Calculated properties

We ran SCAN on Co3NiSi2 [Pm] (remark: doubtful: it includes the strain energy of another functional's geometry) and found that its formation energy is -0.46 eV/atom. When a thin (001)-oriented layer of AgCl (about 11 Å thick, with Na for the outermost Ag) is calculated with HSE06@PBE, the calculated band gap is 3.24 eV. We ran DFT-r2SCAN on a neutral N vacancy (site 7 of 8) in Al3B5N8 [Cm] (32-atom cell, from the pure elements) and found that its formation energy is 6.68 eV. We ran DFT-PBEsol on δ-Ni₂Si and found that its formation energy is -0.63 eV/atom. Measurements on Ni2Si (Pnma) find a formation enthalpy of -132 kJ/mol (anti-PbCl2 type, low-temperature form, 298 K). When Nb₂GeSe [#44] is calculated with PET-MAD-S 1.6 (machine-learned potential) (remark: without LO-TO splitting), the highest zone-center phonon is 297 cm-1. We ran rSCAN on a two-dimensional crystal of ZrSnS₄ [#10] (1 layer) and found that its ionization potential is 6.93 eV. When a neutral Ca self-interstitial in Sr₄CaCl₁₀ [#71] (30-atom cell, from the pure elements) is calculated with vdW-DF-cx (remark: doubtful: it includes the strain energy of another functional's geometry), the formation energy is 2.42 eV. When Nb₂CO [#166] is calculated with MACE-MPA-0 (machine-learned potential), the shear modulus (Hill average) is 44.73 GPa, the Young's modulus (Hill average) is 124.6 GPa, the elastic constant C11 is 261.9 GPa, the elastic constant C12 is 138.4 GPa, the elastic constant C13 is 162.5 GPa and the elastic constant C33 is 311.0 GPa.